First-principles data

DFT (r2SCAN) gives TaPdAu2 (P21/m) a formation energy of -0.16 eV per atom.

DFT (r2SCAN) gives hexagonal NdTa7O19 (P-6c2) a formation energy of -3.20 eV per atom.

r²SCAN+rVV10 gives BaCdSb (C2/m) a formation energy of -0.88 eV per atom.

DFT (r2SCAN) gives tetragonal Nb2Fe5GaB2 (P4/mbm) a formation energy of -0.22 eV per atom.

DFT (r2SCAN) predicts that tetragonal Ca2RuPt3Si4 (P-4m2) has a formation energy of -1.00 eV per atom.

DFT (r2SCAN) gives hexagonal La6IrGe2 (P-62m) a formation energy of -0.70 eV per atom.

DFT (r2SCAN) gives tetragonal VMn2Zn (P4/mmm) a formation energy of -0.25 eV per atom.

DFT (r2SCAN) gives cubic Lu3SnC (Pm-3m) a formation energy of -0.77 eV per atom.